{"compound": "glassy InGaZnO₄", "system": "O atom (bonded to 1 In, 1 Ga and 1 Zn; 2.93 Å from the defect) at an O vacancy holding two H (charge +2; as one H on metal and a hydroxyl; the missing O was bonded to 3 In; nearest metals In at 2.0 Å, In at 2.1 Å, In at 2.3 Å, Zn at 3.1 Å and In at 3.2 Å)", "method": "HSE06 on r²SCAN geometries", "remark": "such values missed their lab check; a learned potential made the glass", "¹⁷O NMR quadrupolar coupling parameter C_Q [MHz]": 4.10}